Calculations on PbNbS2 [P63/mmc] with r²SCAN yield a formation enthalpy of -1.0 eV/atom. Calculations on MnCrTcO6 [#102] with r2SCAN+U yield a formation enthalpy of -1.9 eV/atom.